DFT results

Crystal  Case  Functional  Remark  ΔE, separated reactants → adsorbed products [eV]
bare Mo(110)  reaction MoO2Cl2 → MoOCl2* + O* at a full inhibitor layer of acetic acid (bound by AcOH → C2H3O* + O* + ½ H2; 3.9 per nm²), 1.54 nm² cell  r²SCAN+rVV10  not checked against measurements  -2.68
clean Ru(0001)  reaction RuO4 → RuO3* + O* at a full inhibitor layer of butylphosphonic acid (bound by BuPO3H2 → PC4H10O3* + ½ H2; 5.7 per nm²), cell footprint 1.57 nm²  optB88-vdW//r²SCAN+rVV10  not checked against measurements; includes a rearrangement of the surface; other bonds change too; the inhibitors move aside, over an unknown barrier; the reference layer relaxed to a lower form  -3.08